Computed values

formula	symmetry	case	method	remark	share of the mode's kinetic energy (on the defect's H)	share of the mode's kinetic energy (on the defect's B)	angle of the motion from a ⟨111⟩ direction (for the defect's H) [degrees]
zinc-blende InP	F-43m	B on In's site next to interstitial H, charge -1, C3v symmetry, local vibrational mode: the highest of 7 found about its light atoms, mainly a stretch of B-H	DFT-r2SCAN	the defect has a further local mode, which wasn't calculated	0.92	0.08	0